Computed values

compound  symmetry  functional  net magnetic moment [μB per atom]
AgCr2S4  P2/m  DFT (r2SCAN)  0.7
tetragonal NiPt4Ag  P4/mmm  DFT (r2SCAN)  0.3
monoclinic Ba12InC18H4  C2/m  r2SCAN+rVV10  0.0
monoclinic LiPb2CeS4  P2/m  DFT (r2SCAN)  0.0
hexagonal LaRh3Pd2  P6/mmm  DFT (r2SCAN)  0.0
hexagonal Ni6ZnSb  P-6m2  DFT (r2SCAN)  0.0
monoclinic NaSrAmWO6  Cm  DFT (r2SCAN)  0.6
monoclinic Cu2(SeO3)2·H2O  P21/c  r2SCAN+U  0.0
triclinic NpH3CPO5  P-1  r2SCAN+rVV10  0.0
tetragonal MnNi2Ir  P4/mmm  DFT (r2SCAN)  1.2
RbCu2ZrCl8  P-1  r2SCAN+U+rVV10  0.0
orthorhombic CeClF2  Cmcm  r2SCAN+U  0.2
tetragonal LiBiCu2F8  I422  DFT (r2SCAN)  0.0
hexagonal ZrMn6GaSn5  P-6m2  DFT (r2SCAN)  0.0
monoclinic La4InGe  P21/m  DFT (r2SCAN)  0.1
rhombohedral TlCeIn2Cl6  R3  r2SCAN+U  0.1
Pa2O4F  R-3m  DFT (r2SCAN)  0.1
Mg2Co5P3  Cmc21  DFT (r2SCAN)  0.0
C10H40Mn2N10S6Sn2  P-1  r2SCAN+rVV10  0.0
monoclinic PbIn2NpBr8  P2/m  r2SCAN+U  0.2
tetragonal CuCoMnO4  P4122  r2SCAN+U  0.4
C32H16CuF12N8Sb2  P-1  r2SCAN+rVV10  0.0
K2MgOs3O12  R-3m  DFT (r2SCAN)  0.0
Mn3PtTe8  R-3m  r2SCAN+rVV10  0.8
hexagonal Zr3Co2Zn3  P-62m  DFT (r2SCAN)  0.0
triclinic Ag2HgAuCl6  P1  r2SCAN+rVV10  0.0
Na2Ca3PaSe6  C2/m  r2SCAN+rVV10  0.1
Co5Al3  Cmmm  DFT (r2SCAN)  0.7
orthorhombic Ti4VIr5  Pmmm  DFT (r2SCAN)  0.0
monoclinic KAc2IrO6(O2)  P2/m  DFT (r2SCAN)  0.0
orthorhombic NpRuSbH2  Cmcm  DFT (r2SCAN)  0.8
Ca3La2Mg4  P-3m1  DFT (r2SCAN)  0.1